Calculated properties

With r2SCAN, we obtain for the (0001) surface of Ta6CN2 (P-31m) a surface energy of 2.93 J/m2.

Calculations on Al2BaPt2 (P4/nmm) with r2SCAN yield a volume of 21.0 Å³/atom.

With r2SCAN, we obtain for rock-salt HfN (Fm-3m) a density of 13.80 g/cm³, an energy above competing phases of 39 meV/atom, a cohesive energy of 7.45 eV/atom and a states at Fermi level of 0.30 per eV per atom. When it is measured, the density is 13.8 g/cm³ (NaCl type, X-ray density) and the cohesive energy is 7.57 eV per atom (cubic, atomization energy from thermochemical data at 298 K).

With r2SCAN, we obtain for Na2UP2 (P-3m1) a volume of 23.4 Å³/atom.

With PBEsol, we obtain for Si: the Si(001) surface with 1 B, 1 Ge and 1 Si added, structure 7767e0 an energy from the start of 0.12 eV.

Calculations on TlBiO2 (P2/c) with DD-r²SCANH with spin-orbit coupling yield a calculated band gap of 2.04 eV.

Calculations on As2IrPt2Y5 (Cmcm) (non-spin-polarized) with r²SCAN+rVV10 yield a volume of 22.9 Å³/atom.

Calculations on interstitial H in ZrPtGe (Pnma) with r2SCAN yield a binding energy of one added H atom of -0.48 eV, a volume that one added H atom takes up of 2.3 Å³ and a change of the cell's net moment with one H atom added of 0.00 μB.